Simulation summary

* ScCo6Al5 in Cmmm: r2SCAN meta-GGA 3d orbital population per Sc atom (occupied states) 2.1, occupied Sc 3d band centre relative to E_F -2.61 eV, 3d orbital population per Co atom (occupied states) 8.0, occupied Co 3d band centre relative to E_F -1.97 eV, 3p orbital population per Al atom (occupied states) 2.4, occupied Al 3p band centre relative to E_F -4.06 eV
* RbSnSbTe3 in P21/m: r2SCAN+rVV10 EFG V_zz (Sb) -2.50 ×10²¹ V/m², Sb-site field-gradient asymmetry parameter 0.67, magnitude of C_Q(Sb) 32.8 MHz, highest nuclear quadrupole resonance frequency of antimony 9.17 MHz
* Ir5Al in Cmmm: r2SCAN meta-GGA Im ε_inter at ħω = 3 eV 22, Im ε_inter at ħω = 5 eV 8.6
* Er5Si4 in P21/c: r2SCAN meta-GGA density of states at the Fermi level 0.44 per eV per atom
* RbBa2USe5 in Immm: r2SCAN+rVV10 magnitude of m_s(U) with SOC 1.17 Bohr magnetons
* ZnO in P42/mnm: r2SCAN meta-GGA electron band mass 0.22 m_e; vs observed: ZnO (wurtzite, P63mc): electron mass = 0.27 m_e
* HfZrCuGe4 in Cmcm: r2SCAN meta-GGA heat of formation -0.51 eV per atom
* Pd8AuSb2 in Cm: r2SCAN meta-GGA EFG V_zz (Sb) -6.22 ×10²¹ V/m², Sb-site field-gradient asymmetry parameter 0.05, magnitude of C_Q(Sb) 81.6 MHz, highest nuclear quadrupole resonance frequency of antimony 24.5 MHz
* Cs2HgSnCl6 in Fm-3m: r2SCAN+rVV10 5p orbital population per Sn atom (occupied states) 1.4, 3p orbital population per Cl atom (occupied states) 5.6, occupied Cl 3p band centre relative to the VBM -3.22 eV
* Rb2LiCl3 in Cmcm: r2SCAN+rVV10 effective mass of holes in the c direction 0.74 m_e, m*_h,a 44 m_e
* Rb3CdCr2Cl9 in P-3m1: HSE06 hybrid DFT computed smallest direct gap 1.46 eV
* La4SnCSb in Cmcm: r2SCAN meta-GGA EFG V_zz (Sn) -7.45 ×10²¹ V/m², Sn-site field-gradient asymmetry parameter 0.12, EFG V_zz (C) 1.42 ×10²¹ V/m², C-site field-gradient asymmetry parameter 0.01, EFG V_zz (Sb) -6.64 ×10²¹ V/m², Sb-site field-gradient asymmetry parameter 0.71